With HSE06, we obtain for a Pb-for-Cu substitution (PbCu) in AgCuCdSiTe4 (I-4, #82) (with 20% lead) a calculated electronic gap between occupied and empty levels of 0.000 eV.
With HISS, we obtain for AuTeSe (P2/c, #13) a density of electronic states g(E) within roughly 0.4 eV on either side of the Fermi level of 0.130 states/eV per atom.
Calculations on the (010) surface of Mn2Fe5 (P-1) (10.6 Å film) with PBEsol yield an E_surf of 3.24 J/m2.
Calculations on the (110) surface plane of ZrTi2Mn (P4/mmm, #123) (6.4 Å thick film) with HSE06 yield a calculated band gap of 0.00 eV.